| crystal | symmetry | system | functional | result |
|---|---|---|---|---|
| HfTi2 | P-62m | on the lattice of HfZr2 | r²SCAN | mean NN distance 3.112 Å; mean distance d_avg of the 12 nearest atoms from the Ti site 3.192 Å |
| PbSn2S3 | P-3m1 | on the lattice of PbSn2Se3 | GGA-PBEsol | mean NN distance 2.990 Å; mean distance d_avg of the 6 nearest atoms from the S site 3.001 Å |
| rock-salt InP | - | (110) in-plane biaxial strain of +1%, no out-of-plane cell relaxation | r²SCAN | mean NN distance 2.761 Å; shortest P nearest-neighbour distance 2.761 Å; d_max from P to its first coordination shell 2.775 Å |
| cesium strontium thallium iodide CsSrTlI₆ | P312, No. 149 | at the lattice parameters of CsSrInI₆ | r²SCAN | mean NN distance 3.141 Å; mean distance d_avg of the 6 nearest atoms from the Tl site 3.023 Å |
| HfNiZn₂ intermetallic | F4̄3m, No. 216 | at the lattice parameters of HfPdZn₂ | r²SCAN | mean NN distance 2.737 Å; mean distance d_avg of the 8 nearest atoms from the Ni site 2.737 Å |
| manganese ruthenium phosphide MnRuP₄ | P2/m, No. 10 | at the lattice parameters of MnRuAs₄ | GGA-PBEsol | mean NN distance 2.391 Å; mean distance d_avg of the 4 nearest atoms from the P site 2.426 Å |
| yttrium scandium indium nitride YSc₂In₂N₅ | Cm, No. 8 | (001) in-plane biaxial strain of +4.5%, no out-of-plane cell relaxation | r²SCAN | mean NN distance 2.291 Å; shortest Sc nearest-neighbour distance 2.230 Å; d_max from Sc to its first coordination shell 2.471 Å |
| barium scandium fluoride BaScF₅ | P4/mmm, No. 123 | at the lattice parameters of BaYF₅ | r²SCAN | mean NN distance 2.391 Å; mean distance d_avg of the 8 nearest atoms from the Sc site 2.256 Å |
| potassium copper gold oxide K₂CuAuO₄ | Amm2, No. 38 | at the lattice parameters of Rb₂CuAuO₄ | HSE | mean NN distance 2.083 Å; average distance from the K site to its first coordination shell 3.061 Å |
| LuMo₅ intermetallic | P4/mmm, No. 123 | at the lattice parameters of LaMo₅ | GGA-PBEsol | mean NN distance 2.775 Å; mean distance d_avg of the 12 nearest atoms from the Lu site 3.124 Å |
| iron boride FeB | Cmcm, No. 63 | sheared by +2.25% between the [100] and [001] axes | r²SCAN | mean NN distance 1.950 Å; shortest Fe nearest-neighbour distance 2.125 Å; d_max from Fe to its first coordination shell 2.186 Å |
| titanium carbide Ti₂C | P4₂/mnm, No. 136 | at the lattice parameters of Zr₂C | r²SCAN | mean NN distance 2.266 Å; mean distance d_avg of the 3 nearest atoms from the Ti site 2.310 Å |
| MgYPdAg | R3m | on the lattice of MgLaPdAg | r²SCAN | mean NN distance 2.838 Å; mean distance d_avg of the 14 nearest atoms from the Y site 3.382 Å |
| VTaCSe2 | P3m1 | +1.5% biaxial strain in the (11-20) plane, other dimensions held | r2SCAN+D3(BJ) | mean NN distance 2.314 Å; shortest Se nearest-neighbour distance 2.505 Å; d_max from Se to its first coordination shell 2.605 Å |
| γ-InSe | R3m, No. 160 | ε = -2.4% along [112̄0], all other strain components zero | r2SCAN+D3(BJ) | mean NN distance 2.629 Å; shortest In nearest-neighbour distance 2.629 Å; d_max from In to its first coordination shell 2.779 Å |
| lead oxide PbO₂ | C2/m, No. 12 | ε = +3% along [010], all other strain components zero | r²SCAN | mean NN distance 2.165 Å; shortest Pb nearest-neighbour distance 2.140 Å; d_max from Pb to its first coordination shell 2.223 Å |
| VPd₂Au intermetallic | P4/mmm, No. 123 | ε = +1.5% along [100], all other strain components zero | r²SCAN | mean NN distance 2.680 Å; shortest Au nearest-neighbour distance 2.762 Å; d_max from Au to its first coordination shell 2.929 Å |
| NbW₂Mo₉ intermetallic | Immm, No. 71 | (010) in-plane biaxial strain of +1.5%, no out-of-plane cell relaxation | r²SCAN | mean NN distance 2.733 Å; shortest W nearest-neighbour distance 2.743 Å; d_max from W to its first coordination shell 2.781 Å |
| BaCu2AsP | I4mm | on the lattice of BaRh2AsP | r²SCAN | mean NN distance 2.566 Å; mean distance d_avg of the 4 nearest atoms from the Cu site 2.393 Å |
| indium gallium arsenide InGa₂As₃ | C2/m, No. 12 | at the lattice parameters of InGa₂P₃ | r²SCAN | mean NN distance 2.393 Å; mean distance d_avg of the 4 nearest atoms from the As site 2.420 Å |
| HfCrSi2C4 | P3m1 | on the lattice of HfTaSi2C4 | r²SCAN | mean NN distance 1.978 Å; mean distance d_avg of the 4 nearest atoms from the Cr site 1.995 Å |
| FeNi₄ intermetallic | Immm, No. 71 | (100) in-plane biaxial strain of +3%, no out-of-plane cell relaxation | r²SCAN | mean NN distance 2.477 Å; shortest Ni nearest-neighbour distance 2.477 Å; d_max from Ni to its first coordination shell 2.603 Å |
| 2H-WS2 | P63/mmc | +2% uniaxial strain along [1-100], other dimensions held | r2SCAN+D3(BJ) | mean NN distance 2.408 Å; shortest S nearest-neighbour distance 2.408 Å; d_max from S to its first coordination shell 2.422 Å |
| Au | Fm-3m | +3% biaxial strain in the (111) plane, other dimensions held | r²SCAN | mean NN distance 2.945 Å; shortest Au nearest-neighbour distance 2.945 Å; d_max from Au to its first coordination shell 3.003 Å |
| Ga5Al3Sb4As4 | Amm2 | +3% uniaxial strain along [100], other dimensions held | r²SCAN | mean NN distance 2.551 Å; shortest Sb nearest-neighbour distance 2.628 Å; d_max from Sb to its first coordination shell 2.665 Å |
| baddeleyite-type TiO2 | P21/c | +3% shear strain between [100] and [010] | r²SCAN | mean NN distance 1.905 Å; shortest O nearest-neighbour distance 1.850 Å; d_max from O to its first coordination shell 2.251 Å |
| SrCuAsF | P4/nmm, No. 129 | sheared by +1.12% between the [100] and [001] axes | r²SCAN | mean NN distance 2.451 Å; shortest As nearest-neighbour distance 2.427 Å; d_max from As to its first coordination shell 2.431 Å |
| delafossite CuInO2 | R-3m | +2.4% shear strain between [0001] and [1-100] | HSE | mean NN distance 1.924 Å; shortest Cu nearest-neighbour distance 1.839 Å; d_max from Cu to its first coordination shell 1.839 Å |
| CoPtAl₅ intermetallic | Cm, No. 8 | at the lattice parameters of CoNiAl₅ | r²SCAN | mean NN distance 2.503 Å; mean distance d_avg of the 12 nearest atoms from the Pt site 2.718 Å |
| MnGeAl | P4/nmm, No. 129 | at the lattice parameters of MnCoAl | GGA-PBEsol | mean NN distance 2.389 Å; mean distance d_avg of the 14 nearest atoms from the Ge site 2.723 Å |
| cobalt manganese oxide CoMnO₃ | R3, No. 146 | at the lattice parameters of CoNbO₃ | GGA-PBEsol | mean NN distance 1.981 Å; mean distance d_avg of the 6 nearest atoms from the Mn site 1.984 Å |
| Zr2Pt2Se7Te | P3m1 | +1.5% uniaxial strain along [1-100], other dimensions held | r2SCAN+D3(BJ) | mean NN distance 2.625 Å; shortest Zr nearest-neighbour distance 2.692 Å; d_max from Zr to its first coordination shell 2.713 Å |